Computed values

## Pb3HgS4 (#215)
TPSS results
remark: doubtful: the cell and its end members may not have kept one structure
enthalpy of mixing ΔH_mix from the F-43m end members HgS and PbS: 26.18 meV per atom

## PbHgS2 (#115)
PBEsol results
remark: doubtful: the cell and its end members may not have kept one structure
enthalpy of mixing ΔH_mix from the F-43m end members HgS and PbS: 32.04 meV per atom